DFT (PBEsol) gives a neutral Al-site vacancy in Mg₃ZnAl₃Ge₂ (P31m, trigonal) (27-atom cell, from the pure elements) a formation energy of 0.53 eV.